DFT results

Calculations on the reaction C8H17S* + H2O → OctSH + OH* at a full inhibitor layer of 1-octanethiol (bound by OctSH → C8H17S* + ½ H2; 6.1 per nm²) on bare Cu(111) (1.48 nm² cell, gas at 10 Pa) with transition-state theory on optB88-vdW//r2SCAN+rVV10 (remark: r2SCAN+rVV10 missed its lab check on layers' densities and losses; a higher saddle may lie on the way; a lower path may exist) yield a log10 of the reverse rate constant in s⁻¹ (250 °C) of 10.6 and a log10 of the reaction probability per collision (250 °C) of -20.3.
Calculations on the reaction [C4H9S]* + AlCl3 → Cl* + [C4H9S]AlCl2* at a full inhibitor layer of butanethiol (bound by BuSH → C4H9S* + ½ H2; 6.1 per nm²), less one molecule per cell, on bare tungsten(110) (1.48 nm² slab cell, gas phase at 10 Pa) with transition-state theory on r2SCAN+rVV10 (remark: not checked against measurements; from a constrained structure, not a true saddle; other bonds change too; the reference layer relaxed to a lower form; the top may be a constrained point on the way into the layer; with estimated vibrations) yield a log10 of the reverse rate constant in s⁻¹ (250 °C) of -2.6.
Calculations on the reaction Ru(acac)2(CO)2 → Ru(acac)2(CO)* + CO* (Ru(acac)2(CO)2 = bis(acetylacetonato)dicarbonylruthenium) at a full inhibitor layer of acetylacetone (enol) (bound by Hacac → C5H7O2* + ½ H2; 2.5 per nm²) on bare ruthenium(0001) (1.57 nm² slab cell, gas phase at 10 Pa) with transition-state theory on rev-vdW-DF2//r2SCAN+rVV10 (remark: not checked against measurements; a higher saddle may lie on the way; from a constrained structure, not a true saddle; other bonds change too; with estimated vibrations) yield a log10 of the reverse rate constant in s⁻¹ (250 °C) of 11.6.
With transition-state theory on optB88-vdW//r2SCAN+rVV10, we obtain for the reaction MoCl5 → MoCl4* + Cl* at a full inhibitor layer of 1,2-ethanedithiol (bound by ethanedithiol → C2H5S2* + ½ H2; 3.4 per nm²) on clean TiN (100) facet (1.78 nm² slab cell, gas phase at 10 Pa) (remark: not checked against measurements; from a constrained structure, not a true saddle; other bonds change too; the inhibitors move aside, over an unknown barrier; the rate leaves out the wait in a deeper state, so may be far too fast; the reference layer relaxed to a lower form; the top may be a constrained point on the way into the layer; with estimated vibrations) a log10 of the reverse rate constant in s⁻¹ (400 °C) of 4.1 and a log10 of the reaction probability per collision (400 °C) of -1.0.
Calculations on the reaction MoF6 → MoF5* + F* on aminated monoclinic HfO2(001), with 3.8 bridging NH2 and 3.8 bridging OH per nm² (1.06 nm² cell, gas at 10 Pa) with transition-state theory on rev-vdW-DF2//r2SCAN+rVV10 (remark: this method missed its lab check on sticking probabilities; other bonds change too; the slab has a lower form) yield a log10 of the reverse rate constant in s⁻¹ (250 °C) of 2.2.
With transition-state theory on r2SCAN+rVV10, we obtain for the reaction MoF6 → MoF4* + F* + F* at a full inhibitor layer of butanal (bound by butanal → C4H7O* + ½ H2; 5.9 per nm²), less one molecule per cell, on bare molybdenum(110) (1.54 nm² slab cell, gas phase at 10 Pa) (remark: not checked against measurements; from a constrained structure, not a true saddle; the inhibitors move aside, over an unknown barrier; the rate leaves out the wait in a deeper state, so may be far too fast; the top may be a constrained point on the way into the layer; with estimated vibrations) a log10 of the reverse rate constant in s⁻¹ (400 °C) of -1.5 and a log10 of the reaction probability per collision (400 °C) of 0.0.
Calculations on the reaction MoCl5 → MoCl4* + Cl* at a full inhibitor layer of 3-hexyne (bound by hexyne + H* → C6H11*; 2.8 per nm²) on native oxide of Co metal (wurtzite CoO(0001) model, 5.7 bridging OH groups per nm²) (1.40 nm² slab cell, gas phase at 10 Pa) with transition-state theory on HSE06-D3(BJ)//r2SCAN+rVV10 (remark: not checked against measurements; from a constrained structure, not a true saddle; its electronic state is in doubt; with estimated vibrations) yield a log10 of the reverse rate constant in s⁻¹ (400 °C) of 3.3.
With transition-state theory on optB88-vdW//r2SCAN+rVV10, we obtain for the reaction Ru(dmpd)* + H2 → RuH(dmpd)* + H* (with that H on an atom that held the fragment) on hydroxylated monoclinic ZrO2(-111), with 4.5 bridging OH per nm², carrying the product of O-H* + Ru(dmpd)2 → O-Ru(dmpd)* + Hdmpd (1.33 nm² cell, gas at 10 Pa) (remark: not checked against measurements; the precursor's own reaction is doubtful) a log10 of the reverse rate constant in s⁻¹ (250 °C) of 7.8.
With transition-state theory on r2SCAN+rVV10, we obtain for the reaction O-H* + Hf(NMe2)4 → O-Hf(NMe2)3* + HNMe2 (Hf(NMe2)4 = tetrakis(dimethylamido)hafnium) at a full inhibitor layer of 3-hexyne (bound by hexyne + H* → C6H11*; 2.7 per nm²), less one molecule per cell, on amorphous MoO3 with 4.1 OH per nm² (a model of molybdenum's native oxide) (1.46 nm² cell, gas at 10 Pa) (remark: not checked against measurements; a surface atom is drawn up, over an unknown barrier; from a constrained structure, not a true saddle; one patch of a glass that a learned potential made; with estimated vibrations) a log10 of the reverse rate constant in s⁻¹ (250 °C) of 6.7 and a log10 of the reaction probability per collision (250 °C) of 0.0.
With transition-state theory on ωB97M-V//r2SCAN+rVV10, we obtain for the reaction N-H* + Mn(iPr-amd)2 → N-Mn(iPr-amd)* + HiPr-amd (Mn(iPr-amd)2 = bis(N,N'-diisopropylacetamidinato)manganese) on amorphous Si3N4 with 4.3 NH2 and 4.3 NH per nm² (2.33 nm² cell, gas at 10 Pa) (remark: r2SCAN+rVV10 missed its lab check on sticking probabilities; a higher saddle may lie on the way; its edge-sharing tetrahedra may be unusually reactive; one patch of a glass that a learned potential made; the slab has a lower form) a log10 of the reverse rate constant in s⁻¹ (250 °C) of 11.1 and a log10 of the reaction probability per collision (250 °C) of -0.5.
With transition-state theory on HSE06-D3(BJ)//r2SCAN+rVV10, we obtain for the reaction Hf(OtBu)4 → Hf(OtBu)3* + OtBu* (Hf(OtBu)4 = tetrakis(tert-butoxo)hafnium) on amorphous Al$_{2}$O$_{3}$ with 7.2 × 10¹⁴ F atoms/cm² (2.22 nm² slab cell, gas phase at 10 Pa) (remark: r2SCAN+rVV10 missed its lab check on sticking probabilities; a higher saddle may lie on the way; an unconfirmed saddle; one patch of a glass that a learned potential made; the slab has a lower form; with estimated vibrations) a log10 of the reverse rate constant in s⁻¹ (250 °C) of -2.1 and a log10 of the reaction probability per collision (250 °C) of 0.0.
Calculations on the reaction CoCp(CO)2 → C7H4CoO2* + H* (by C-H scission; CoCp(CO)2 = dicarbonyl(cyclopentadienyl)cobalt) on bare cobalt(0001) (0.84 nm² slab cell, gas phase at 10 Pa) with transition-state theory on rev-vdW-DF2//r2SCAN+rVV10 (remark: this method missed its lab check on sticking probabilities; other bonds change too; with estimated vibrations) yield a log10 of the reverse rate constant in s⁻¹ (250 °C) of 10.0.